DFT results

| compound | system | theory | remark | result |
|---|---|---|---|---|
| thermal ALD of Ru on Ru(0001) from RuCl4, then CH3CH(CH3)OH | doses: 10 Pa for 2 s then 100 Pa for 10 s, with 5 s purges | a mean-field microkinetic model on rev-vdW-DF2 (worse than guessing on published processes) | this model missed its lab check; by-products leave only because the model's crowding weakens their binding; unlimited, CVD-like growth from an endless supply of gas; the outcome rests on a by-product's vapour pressure, which is very unsure | net areal density of Ru atoms added per cycle at 400 °C 37 atoms/nm² |
| RuSi growth by thermal ALD on CsCl-type RuSi(110) with Ru/Si termination (RuF5 pulsed first, SiH3Cl second) | doses: 10 Pa for 2 s then 100 Pa for 10 s, with 5 s purges | a mean-field microkinetic model on r2SCAN+rVV10//rev-vdW-DF2 (worse than guessing on published processes) | this model missed its lab check; some by-products' volatility is assumed; saturation is unsure, as dense layers rebuild the surface; self-limited growth, off the film's composition | net areal density of Ru atoms added per cycle at 100 °C 9.4 atoms/nm²; net areal density of Si atoms added per cycle at 100 °C 0.00 atoms/nm²; net areal density of Ru atoms added per cycle at 200 °C 8.7 atoms/nm²; net areal density of Si atoms added per cycle at 200 °C 0.00 atoms/nm²; net areal density of Ru atoms added per cycle at 300 °C 7.2 atoms/nm²; net areal density of Si atoms added per cycle at 300 °C 0.00 atoms/nm² |